compound; symmetry; system; functional; remark; result
HfTiGe2O8; Cm, No. 8; neutral Ti-on-Ge antisite defect (site 2 of 2), 36-atom cell; HSE06; -; "calculated largest eigenvalue gap in the neighborhood of the Fermi level 4.530 eV; calculated HOMO-LUMO energy gap ΔEHL 4.530 eV"
NaScGe2O6; C2/c, No. 15; (001) facet, 10.7 Å film; LDA; -; ionization potential 6.0 eV
TaS4; C2/c; Se substituting for S (site 4 of 4), 1 in 32; r2SCAN+D3(BJ); -; substitutional energy 0.3 eV
Al6N4AsP; Cm, No. 8; -; TM; -; CBM effective mass 0.37 m_0
Zr-Ti-Nb compound ZrTi2Nb6; C2/m, No. 12; (010) facet, 9.2 Å film; HSE12s; -; WF 4.4 eV
Rh-Cu compound RhCu; I4_1/amd, No. 141; (001) facet, 11.1 Å film; PBEsol; -; DOS near EF (about ±0.2 eV) 1.539 states/eV per atom
Au5In5Sn2Bi3; R3m; Pt substituting for Au (next to 3 Bi, 2 In and 3 Sn), 6.67% Pt; r²SCAN; -; DOS near EF (about ±0.4 eV) 0.391 states/eV per atom
chalcopyrite AISe; I-42d, No. 122; (110) facet, 8.6 Å film; r²SCAN; -; ionization potential 5.9 eV
hafnium zirconium nitride (Hf6ZrN7); C2/m, No. 12; neutral Zr-on-Hf antisite defect (site 3 of 3), 42-atom cell; r²SCAN; -; DOS near EF (about ±0.4 eV) 0.302 states/eV per atom
Ba-Pd-Bi compound BaPd2Bi3; R-3m, No. 166; neutral N in an interstitial position, 24-atom cell; r²SCAN; -; maximum atomic displacement in the host lattice 0.361 Å
cubic cesium hexabromohafnate; -; (111) facet, 12.4 Å film; HSE12s; doubtful: it includes the strain energy of another functional's geometry; surface formation energy 0.1 J m-2
Ti-Ni-Ag-Al compound Ti4NiAgAl6; Imm2, No. 44; -; r²SCAN; -; "a 3.899 Å; length of lattice vector b 3.948 Å; lattice parameter c 23.96 Å"